Simulation summary

* Cr₂MoN₂Nb in P4mm, (001)-plane biaxial strain: -1.5%: r²SCAN average DOS within approximately ±0.2 eV of the Fermi level 0.370 states/eV per atom, strain energy 12.34 meV per atom, mean in-plane stress (negative in compression) -12.43 GPa
* Ca2N2Cl in C2/c: GGA-PBEsol average DOS within approximately ±0.2 eV of the Fermi level 0.383 states/eV per atom
* BaIn₂Ir in Cmcm, (001)-plane biaxial strain: +0.5%: r²SCAN average DOS within approximately ±0.2 eV of the Fermi level 0.481 states/eV per atom
* BPtRh₂Sc in P4/mmm: GGA-PBEsol average DOS within approximately ±0.2 eV of the Fermi level 0.060 states/eV per atom
* ordered W₀.₅Mo₀.₅ in Fd-3m: r²SCAN average DOS within approximately ±0.2 eV of the Fermi level 0.486 states/eV per atom, G_VRH 144.1 GPa, polycrystalline Young's modulus (Hill) 372.1 GPa, c11 526.5 GPa, c12 181.4 GPa, c44 127.8 GPa
* AlAs₃In₂ in I4/mmm, with the lattice vectors of In₂GaAs₃: GGA-PBEsol average DOS within approximately ±0.2 eV of the Fermi level 0.506 states/eV per atom
* Hf₃Pd₅ in P4/mmm: BEEF-vdW average DOS within approximately ±0.2 eV of the Fermi level 0.539 states/eV per atom, G_VRH 51.64 GPa, polycrystalline Young's modulus (Hill) 139.1 GPa, c11 194.9 GPa, c12 149.0 GPa, c13 108.3 GPa
* CrNi₄Y in F-43m: r²SCAN average DOS within approximately ±0.2 eV of the Fermi level 0.776 states/eV per atom, spin polarization near the Fermi level -34.73 %